At the DFT-r2SCAN level, an O atom (of a hydroxyl; neighbours Ga at 1.88 Å (which has 4 O), Zn at 1.94 Å (4 O); H at 0.981 Å; 0.98 Å from the defect) at interstitial H (charge +1; as a hydroxyl; nearest metals Zn at 2.3 Å, Zn at 2.3 Å, Ga at 2.4 Å, Zn at 2.5 Å and Ga at 3.0 Å) in amorphous gallium zinc oxide with an atomic Ga:Zn ratio of 1:1 (remark: such values missed their lab check; a learned potential made the glass) shows a ¹⁷O QCC (C_Q) of 6.41 MHz and an EFG asymmetry parameter η of 0.75.
At the LAK on r²SCAN geometries level, an O atom (bonded to 4 Ga; 3.47 Å from the defect) at an O vacancy (charge 0; the missing O was bonded to 3 Ga; nearest metals Ga at 1.4 Å, Ga at 1.8 Å, Ga at 2.2 Å, Ga at 2.8 Å and Ga at 3.0 Å) in amorphous Ga2O3 (remark: such values missed their lab check; a learned potential made the glass) shows a ¹⁷O QCC (C_Q) of 2.27 MHz.
At the HSE06 on r²SCAN geometries level, an O atom (bonded to 1 In and 2 Ga; 2.64 Å from the defect) at interstitial H (charge -1; as H on metal; nearest metals In at 1.8 Å, Ga at 2.1 Å, In at 2.7 Å, In at 2.9 Å and In at 3.3 Å) in amorphous indium gallium oxide with an atomic In:Ga ratio of 3:1 (remark: such values missed their lab check; a learned potential made the glass; usually not the lowest form at this charge) shows a ¹⁷O QCC (C_Q) of 6.15 MHz.
At the LAK on r²SCAN geometries level, an O atom (neighbours Ga at 1.89 Å (which has 3 O), Ga at 1.89 Å (4 O), Zn at 1.95 Å (4 O); 3.06 Å from the defect) at an O vacancy (charge 0; the missing O was bonded to 3 Ga; nearest metals Ga at 1.3 Å, Ga at 1.8 Å, Ga at 2.9 Å, Zn at 3.4 Å and Ga at 3.5 Å) in amorphous gallium zinc oxide with an atomic Ga:Zn ratio of 2:1 (remark: such values missed their lab check; a learned potential made the glass; includes a lasting rearrangement of the glass) shows a ¹⁷O QCC (C_Q) of 3.81 MHz and an EFG asymmetry parameter η of 0.24.
According to DFT-r2SCAN, an O atom (bonded to 3 In and 1 Zn; 3.44 Å from the defect) at interstitial H (charge -1; as a hydroxyl; nearest metals Zn at 2.5 Å, In at 2.7 Å, In at 2.8 Å, In at 3.0 Å and Zn at 3.1 Å) in amorphous In-Ga-Zn oxide (In:Ga:Zn = 2:1:2) (remark: such values missed their lab check; a learned potential made the glass; metals trap two of the electrons, and in HSE06 such forms are almost never as stable as charge +1; includes a lasting rearrangement of the glass) has a ¹⁷O QCC (C_Q) of -2.33 MHz and an EFG asymmetry parameter η of 0.76.
At the LAK on r²SCAN geometries level, an O atom (bonded to 2 In and 2 Zn at 1.90 to 2.24 Å) in amorphous indium zinc oxide with an atomic In:Zn ratio of 1:5 (defect-free, melt-quenched sample 5) (remark: such values missed their lab check; a learned potential made the glass) shows a ¹⁷O QCC (C_Q) of 2.43 MHz.
According to HSE06 on r²SCAN geometries, an O atom (bonded to 1 In, 1 Ga and 2 Zn; 2.70 Å from the defect) at an O vacancy (charge +2; the missing O was bonded to 2 In, 1 Ga and 1 Zn; nearest metals In at 2.0 Å, Zn at 2.0 Å, In at 2.4 Å, Ga at 2.6 Å and Ga at 3.6 Å) in a-In–Ga–Zn–O with cation ratio In:Ga:Zn = 2:3:1 (remark: such values missed their lab check; a learned potential made the glass) has a ¹⁷O QCC (C_Q) of 4.35 MHz.
According to LAK on r²SCAN geometries, an O atom (bonded to 3 In and 1 Ga at 1.84 to 2.34 Å) in amorphous indium gallium oxide with an atomic In:Ga ratio of 2:1 (defect-free, melt-quenched sample 6) (remark: such values missed their lab check; a learned potential made the glass) has a ¹⁷O QCC (C_Q) of -2.80 MHz.
At the DFT-r2SCAN level, an O atom (neighbours Ga at 1.84 Å (which has 4 O), In at 2.03 Å (6 O), In at 2.08 Å (5 O); 2.5 Å from the defect) at interstitial H (charge -1; as H on metal; nearest metals In at 1.8 Å, In at 2.2 Å, In at 2.5 Å, Ga at 3.0 Å and Ga at 3.2 Å) in amorphous indium gallium oxide with an atomic In:Ga ratio of 1:1 (remark: such values missed their lab check; a learned potential made the glass; usually not the lowest form at this charge) shows a ¹⁷O QCC (C_Q) of 3.64 MHz and an EFG asymmetry parameter η of 0.57.
According to LAK on r²SCAN geometries, an O atom (bonded to 1 In and 3 Zn; 3.67 Å from the defect) at interstitial H (charge -1; as H on metal; nearest metals In at 1.8 Å, Ga at 1.9 Å, Zn at 2.5 Å, Zn at 3.2 Å and In at 3.3 Å) in a-In–Ga–Zn–O with cation ratio In:Ga:Zn = 2:1:3 (remark: such values missed their lab check; a learned potential made the glass; usually not the lowest form at this charge; includes a lasting rearrangement of the glass; the sign means little, as η is near 1) has a ¹⁷O QCC (C_Q) of -2.19 MHz.
At the DFT-r2SCAN level, an O atom (bonded to 4 Zn; 3.93 Å from the defect) at interstitial H (charge -1; as H on metal; nearest metals Zn at 1.6 Å, Zn at 1.7 Å, Ga at 2.7 Å, Zn at 3.0 Å and Ga at 3.5 Å) in amorphous gallium zinc oxide with an atomic Ga:Zn ratio of 1:2 (remark: such values missed their lab check; a learned potential made the glass; usually not the lowest form at this charge; includes a lasting rearrangement of the glass) shows a ¹⁷O QCC (C_Q) of 1.68 MHz and an EFG asymmetry parameter η of 0.27.
At the LAK on r²SCAN geometries level, an O atom (bonded to 3 Ga at 1.86 to 1.92 Å) (the lower in coupling of 2 such) in amorphous gallium zinc oxide with an atomic Ga:Zn ratio of 5:1 (defect-free, melt-quenched sample 3) (remark: such values missed their lab check; a learned potential made the glass) shows a ¹⁷O QCC (C_Q) of 3.97 MHz.